Simulation summary

At the r2SCAN + Landauer transport level, C at the Σ5 (210)[001] symmetric tilt grain boundary in bcc W (interstitial, 1.11 solute atoms per nm²) (remark: this method missed its lab check on pure metals' clean boundaries; may not be converged) shows a specific resistance added to the clean boundary's of 0.13 fΩ m², a specific resistance of 1.54 fΩ m², a mean electron reflection probability of 56.8 % and a Landauer conductance per area of 0.3686 ×10¹⁵ S/m². At the LAK + Landauer transport level, H solute at the fcc Ir Σ3 (112)[1$\bar{1}$0] STGB (interstitial dopant, areal concentration 5.52×10¹⁸ m⁻²) (remark: the same calculation in r2SCAN missed its lab check on pure metals' clean boundaries; may not be converged) shows a specific resistance added to the clean boundary's of -0.054 fΩ m², a specific resistance of 0.549 fΩ m², a mean electron reflection probability of 51.9 % and a Landauer conductance per area of 0.9454 ×10¹⁵ S/m². According to PBEsol + Landauer transport, W substituting for Al at the Σ5 (210)[001] symmetric tilt grain boundary in CsCl-type NiAl (2.73 solute atoms per nm²) (remark: the same calculation in r2SCAN missed its lab check on pure metals' clean boundaries; may not be converged) has a specific resistance added to the clean boundary's of 0.434 fΩ m², a specific resistance of 1.22 fΩ m², a mean electron reflection probability of 55.4 % and a Landauer conductance per area of 0.4554 ×10¹⁵ S/m².